crystal  symmetry  case  theory  remark  result
Hf2GeSi3  Amm2  -  DFT (r2SCAN)  -  ρ 8.56 g/cm3; energy relative to competing phases 44 meV per atom; cohesive energy of the solid 5.63 eV/atom; density of states at the Fermi energy 0.22 per eV per atom
Li3La8CuNb4O24  P-1  -  DFT (r2SCAN)  -  formation energy from the elements -3.23 eV/atom
cobalt aluminum oxide CoAlO3  R3c  (11-20) slab, no spin  DFT (r2SCAN)  -  surface formation energy 2.44 J/m²
lithium magnesium indium telluride LiMgInTe3  Cc  -  DFT (r2SCAN)  -  ρ 4.35 g/cm3; energy relative to competing phases 15 meV per atom; cohesive energy of the solid 2.94 eV/atom
calcium tetraborate  Pmn2_1  -  DFT (r2SCAN)  -  ρ 3.35 g/cm3; energy relative to competing phases 6 meV per atom; cohesive energy of the solid 6.69 eV/atom
Mg2CdAs2  Ibca  (010) surface  DFT (r2SCAN)  -  surface formation energy 0.74 J/m²
Ca18Ac9P8NBr36  P3m1  -  r²SCAN+U, at the ground state's structure  -  estimated E_C − E_5d(Ce³⁺) 0.26 eV
NaCa3SiS3(100) surface  Pban  -  DFT (r2SCAN)  -  surface formation energy 0.51 J/m²
BaLaNiPaO6  Pc  -  r²SCAN+U  the magnetic order is undecided  largest atomic magnetic moment 1.71 Bohr magnetons; μ_0M 0.00 T; energy of the lowest non-ferromagnetic order relative to the ferromagnetic state 0.0 meV per magnetic atom
intermetallic Ru2ZrAl(210) surface  Fm-3m  -  DFT (r2SCAN)  -  E_vac − E_F 3.96 eV
Be2GeSiN4  I-42m  -  r²SCAN, harmonic  -  min. optical phonon freq. at Γ (DFT-r2SCAN, neg. if imag.) 314 cm⁻¹; highest q = 0 phonon frequency from the analytic part of the r2SCAN dynamical matrix 886 cm⁻¹; lowest phonon frequency at cell-doubling wave vectors from r2SCAN (negative values denote imaginary modes) 193 cm⁻¹; most negative vibrational frequency with the r2SCAN meta-GGA (0 if all frequencies are real) 0 cm⁻¹; upper limit of the r2SCAN phonon spectrum 1016 cm⁻¹; average phonon frequency ⟨ω⟩ calculated with r2SCAN 591 cm⁻¹
potassium tetraperoxotantalate(V)  I-42m  -  r²SCAN+rVV10  -  calculated electronic band gap 3.96 eV